Calculated properties

Within SevenNet-0 (machine-learned potential), a neutral Ba vacancy in tetragonal AlBaSiF [P4/nmm, no. 129] (32-atom cell, chemical potentials of the pure elements) is found to have an energy of formation of 3.2 eV.
A neutral Al-on-P antisite in GaAlPAs [Pmm2] (32-atom cell, from the pure elements) was studied in PET-OMat-S (machine-learned potential), where its energy of formation equals 3.2 eV.
A Te dopant on an I site (site 1 of 2) in rhombohedral YRb$_2$CsI$_6$ [R3, no. 146] (1 out of 18) was studied in r²SCAN, where its substitution energy equals 2.3 eV.
Neutral antisite Ga on the Li sublattice (site 1 of 2) in orthorhombic GaLi$_3$Cs$_2$O$_4$ [Ibam, no. 72] (40-atom cell, chemical potentials of the pure elements) was studied in r2SCAN+D4, where its energy of formation equals 4.1 eV.
Within GGA-PBEsol, monoclinic Ni$_5$Pt$_2$Fe$_2$(001) [C2/m, no. 12] (12.5 Å slab) is found to have an average distance from each atom to its closest neighbor of 2.448 Å, a film thickness t from the outermost nuclear positions of 10.31 Å and a closest atom–atom distance of 2.405 Å.
Within HSE, orthorhombic AlLaGe$_2$(001) [Cmcm, no. 63] (7.1 Å slab) is found to have a calculated energy band gap of 0.0 eV.
Within N12, a neutral Ta vacancy in tetragonal CoIrTa$_4$ [P4/mcc, no. 124] (24-atom cell, chemical potentials of the pure elements) (remark: doubtful: it includes the strain energy of another functional's geometry) is found to have an energy of formation of 3.9 eV.
Within GGA-PBEsol, a neutral Y vacancy (11-fold site) in hexagonal AlGa$_2$Y$_6$ [P-62m, no. 189] (calculated in a cell of 27 atoms) is found to have a density of states N(E) averaged over approximately E$_F$ ± 0.4 eV of 1.179 states/eV per atom.
A Cu dopant on a Co site (8-fold site) in tetragonal Co$_3$Fe$_2$ [I4/mmm, no. 139] (1 out of 15) was studied in MACE-MPA-0 (machine-learned potential), where its substitution energy equals 0.8 eV.
monoclinic EuI$_2$(010) [P2$_1$/c, no. 14] (8.1 Å slab) was studied in HSE, where its largest atomic spin magnetic moment equals 6.982 μB.
monoclinic VTiNb$_2$S$_5$O$_3$ [Cm, no. 8] was studied in SevenNet-l3i5 (machine-learned potential), where its volume per atom equals 18 Å3/atom.
Within SCAN+rVV10, WTi2SiC4 [Pm] is found to have a density of states N(E) averaged over approximately E$_F$ ± 0.4 eV of 0.313 states/eV per atom.
monoclinic HgMgS$_2$(010) [Cm, no. 8] (8.2 Å slab) was studied in MACE-MPA-0 (machine-learned potential), where its surface energy equals 0.3 J/m².
Within HSE, Ir8Rh [I4/mmm] is found to have a calculated energy band gap of 0.0 eV.
Rh substituting for Zn in chalcopyrite ZnGeP2 [I-42d] (10% Rh) was studied in HSE (remark: doubtful), where its calculated max. energy gap near E$_F$ equals 0.655 eV. When undoped ZnGeP2 (chalcopyrite, I-42d) is measured, the band gap is 2.2 eV (0 K, direct).
Within HSE, monoclinic CdPbOCl$_2$ [P2$_1$/c, no. 14] is found to have a calculated energy band gap of 4.5 eV.
Within AM05, a neutral Si vacancy (site 1 of 3) in monoclinic Sn$_4$Ge$_3$Si$_3$ [Cm, no. 8] (calculated in a cell of 30 atoms) is found to have a calculated E$_{LUMO}$ − E$_{HOMO}$ of 0.000 eV.
The (001) surface of Nb2RhAu2 [Immm] (14.3 Å film) was studied in r²SCAN, where its average distance from each atom to its closest neighbor equals 2.757 Å, its film thickness t from the outermost nuclear positions equals 12.88 Å and its closest atom–atom distance equals 2.645 Å.
Within DFT-LDA, orthorhombic WSrO$_3$ [Imma, no. 74] is found to have a density of states N(E) averaged over approximately E$_F$ ± 0.4 eV of 0.327 states/eV per atom.
Within GGA-PBEsol, tetragonal AlGaBaSe$_4$ [P4/nbm, no. 125] is found to have a volume per atom of 28 Å3/atom.
trigonal Cu$_4$NiPtCo$_2$ [P3m1, no. 156] was studied in r²SCAN, where its E$_{form}$ equals 0.1 eV atom⁻¹.
Within HSE, neutral antisite Zn on the Ga sublattice (4-fold site) in monoclinic Ga$_2$ZnSr$_2$ [C2/m, no. 12] (30-atom cell, chemical potentials of the pure elements) (remark: doubtful: it includes the strain energy of another functional's geometry) is found to have an energy of formation of 0.4 eV.
tetragonal GaIn$_2$PSb$_2$(100) [I-4m2, no. 119] (8.7 Å slab) was studied in GGA-PBEsol, where its calculated energy band gap equals 0.5 eV.
A neutral Ni vacancy (site 1 of 4) in monoclinic AlNi$_8$Zr$_3$ [Cm, no. 8] (36-atom cell, chemical potentials of the pure elements) was studied in r²SCAN, where its energy of formation equals 1.7 eV.